| crystal | symmetry | functional | result |
|---|---|---|---|
| monoclinic TlCu2PdBr8 | P2/m | r2SCAN+rVV10 | nearest-neighbour bond length d(Cu–Br) 2.44 Å; nearest-neighbour bond length d(Pd–Br) 2.48 Å; nearest-neighbour bond length d(Tl–Br) 2.75 Å |
| rhombohedral Nb2V3W | R-3m | r2SCAN | shortest V–V distance 2.55 Å; nearest-neighbour bond length d(V–W) 2.56 Å; nearest-neighbour bond length d(Nb–V) 2.99 Å |